DFT results

## Zr$_{2}$PdLi$_{3}$Al$_{2}$ [P3m1]
SOGGA results
energy of formation: -0.1 eV/atom

## Sn4Te3SeH4I4 [R3m]
rVV10 results
energy of formation: 0.0 eV/atom

## HfFe$_{4}$Zr [F-43m]
r²SCAN results
energy of formation: -0.2 eV/atom

## Cs$_{2}$TaOCl$_{5}$ [I4mm]
r²SCAN results
energy of formation: -2.2 eV/atom